DFT results

| Formula | Symmetry | System | Method | E_form [eV per atom] |
|---|---|---|---|---|
| cubic Li3Rh4AgCd4Sn4 | P-43m, #215 | - | r²SCAN+rVV10 | -0.33 |
| orthorhombic MoGaAl | Amm2, #38 | - | r2SCAN | -0.27 |
| Bi2Se2S | P-3c1 | - | rev-vdW-DF2 | -0.39 |
| hexagonal Ti2P3 | P6_3/mmc, #194 | spin-restricted | r2SCAN | -0.75 |
| CsCuSnSe3 | Cmcm | - | r²SCAN+rVV10 | -0.67 |
| NaCdIn3(P2S6)3 | R3 | - | r²SCAN+rVV10 | -0.56 |
| orthorhombic CsMgAlS3 | C222_1, #20 | spin-restricted | r²SCAN+rVV10 | -1.46 |
| AcFeO3 | R-3c | - | r²SCAN+U | -2.85 |
| rhombohedral Ti4Mo2CoAl | R-3m, #166 | - | r2SCAN | -0.29 |
| Li4BaCa2Si2N6 | C2/m | - | r2SCAN | -1.10 |
| cubic LiIr2Si | Fm-3m, #225 | - | BEEF-vdW | -0.68 |
| rhombohedral BaThO3 | R3c, #161 | - | r²SCAN+rVV10 | -3.67 |
| monoclinic Rh2BiSb | P2_1/m, #11 | - | r²SCAN+rVV10 | -0.37 |
| perovskite HgTiO3 | R-3c, #167 | - | r2SCAN | -2.08 |
| (NH4)6Tl3Mg8RuF27 | R3 | no spin | HSE06 | -1.97 |
| rhombohedral Ir5Pd2 | R-3m, #166 | - | r2SCAN | 0.03 |
| rhombohedral CsScTe2 | R-3m, #166 | - | r²SCAN+rVV10 | -1.48 |
| trigonal ZnBe3Te4 | P3m1, #156 | - | r²SCAN+rVV10 | -0.45 |
| orthorhombic Cd2Nb2O7 | Ima2, #46 | - | PBEsol | -2.15 |
| trigonal Ga2ZrSe4 | P3m1, #156 | - | HSEsol | -1.06 |
| tetragonal LaInAs | P4/nmm, #129 | - | r²SCAN+rVV10 | -1.17 |
| monoclinic BaMg2ZnGa2Ge2O10F2 | C2, #5 | - | HSE06 | -2.38 |
| trigonal NiZr2Te4 | P-3m1, #164 | - | r2SCAN | -0.87 |
| monoclinic BaSrOCl2 | C2/m, #12 | - | r2SCAN | -2.92 |
| orthorhombic BaYScTe4 | Pnma, #62 | - | r2SCAN | -1.75 |
| rhombohedral LiCa3PtO6 | R-3c, #167 | - | r2SCAN | -2.30 |
| rhombohedral Rb2LaSb4O12F | R-3, #148 | - | r²SCAN+rVV10 | -2.07 |
| tetragonal LiSrN | P4/mmm, #123 | - | r²SCAN+rVV10 | -0.48 |
| NaBiO3 | P-1 | - | r²SCAN+rVV10 | -1.30 |
| triclinic Mg12Be12Al3Si22P47 | P1, #1 | - | LAK | -0.42 |
| tetragonal Cu16Hg8Si7PoTe32 | P-42m, #111 | - | HSEsol | -0.20 |
| UCo15Ga16 | Fm-3m | - | r2SCAN | -0.10 |